DFT results

Task: estimate the DFT-LDA result for NTi [I4/mmm, tetragonal].
Answer: mean density of states in a window of roughly ±0.4 eV centred on EF 0.405 states/eV per atom

Q: What does DFT (PBEsol) give for a neutral cadmium monovacancy in CdNi3O4 [Pm-3m, cubic] (32-atom simulation cell)?
A: The mean density of states in a window of roughly ±0.4 eV centred on EF is 0.941 states/eV per atom, the spin polarization near EF is -35.96 %, the total spin magnetic moment of the cell is 19.68 μ_B and the maximum local spin moment is 1.299 μ_B.

Task: estimate the DFT (r2SCAN) result for Ge3NiPdPt4 [Pm, monoclinic].
Answer: mean density of states in a window of roughly ±0.4 eV centred on EF 0.264 states/eV per atom

Task: estimate the DFT (r2SCAN) result for zirconium-site hafnium in orthorhombic PRuZr (12.5% Hf substitution).
Answer: mean density of states in a window of roughly ±0.4 eV centred on EF 0.512 states/eV per atom